Ba₂PtAu [Amm2], at a pressure of 3 GPa
functional: r²SCAN
lowest optical phonon at the zone centre (negative if imaginary): 51.90 cm⁻¹

Mg3BN3 [P63/m]
functional: TASK
hole mass (harmonic mean over directions): 1.870 m_e

MgLa₂ [P4/mmm]
functional: r2SCAN+SOC
volume: 33.6 Å³/atom

Lu₂AgC [R3̄m]
functional: mBEEF
volume: 19.1 Å³/atom

Nb₆Mn₄AgPd [I4/mmm]
functional: HISS
computed band gap: 0.00 eV

BaSr₅SSe₃Te₂ [Cm]
functional: PBEsol
lowest optical phonon at the zone centre (negative if imaginary): 48.53 cm⁻¹

ScZr4 [I4/m]
functional: TM
density of states within about 0.4 eV of the Fermi level: 1.432 states/eV per atom

Sc2HfAu [P4/mmm], on the lattice of Sc2HfCu
functional: MACE-MPA-0 (machine-learned potential)
lowest optical phonon at the zone centre (negative if imaginary): 81.55 cm⁻¹

Na₂ThSb₂ [P3̄m1]
functional: PBEsol
electron effective mass: 0.49 m_e

NiAgTe [P4/nmm]
functional: r2SCAN+rVV10
formation energy: -0.03 eV/atom

antiperovskite La₃CSn
functional: r²SCAN
density of states within about 0.2 eV of the Fermi level: 0.481 states/eV per atom
Drude plasma energy (mean over directions): 3.013 eV
resistivity times mean free path, ρλ (mean over directions): 24.48 10⁻¹⁶ Ω m²

Ca₄ZnSe₅ [I4̄m2]
functional: PBEsol
volume: 31.6 Å³/atom

CuGa4AlTe8 [P-42m]
functional: HSE06
computed smallest direct gap: 1.072 eV

Ge3Sn5 [P-43m]
functional: MN15-L
density of states within about 0.2 eV of the Fermi level: 0.021 states/eV per atom

GaAl₄N₂P₃ [I4̄m2]
functional: LC-ωPBE
computed smallest direct gap: 5.175 eV

LiCuGa₂O₄ [P6̄m2]
functional: r²SCAN
volume: 10.8 Å³/atom

ScCuGa₂ [R3̄m]
functional: r²SCAN
lattice constant a: 4.050 Å
lattice constant c: 14.22 Å
density: 6.115 g/cm³
mean distance to the nearest neighbour: 2.551 Å

lutetium dititanate (Lu₂Ti₂O₇) [C2/m], -1.5% [001] uniaxial strain
functional: HSE06
lattice constant a: 6.632 Å
lattice constant b: 9.312 Å
lattice constant c: 5.138 Å
density: 5.948 g/cm³
mean distance to the nearest neighbour: 1.886 Å
shortest distance from Lu to its first shell of neighbours: 2.174 Å
experiment: unstrained Lu2Ti2O7 (Fd-3m): density 7290 kg/m³, or 7.29 g/cm³

ZnB₂GeO₆ [R3̄]
functional: PBEsol
bulk modulus: 177 GPa

MgZnRh₂N₂ [P4/mmm]
functional: AM05
remark: doubtful: it includes the strain energy of another functional's geometry
formation energy: 0.02 eV/atom

ZrScFePd [I4/mmm]
functional: r²SCAN
volume: 17.1 Å³/atom

V₂PtS₄Se₂ [P3m1]
functional: rVV10
volume: 19.7 Å³/atom

TaRuNiCu [Pmmm]
functional: AM05
formation energy: -0.21 eV/atom

Hg3S2Te [P63mc]
functional: PET-OMAD-S (machine-learned potential)
formation energy: -0.14 eV/atom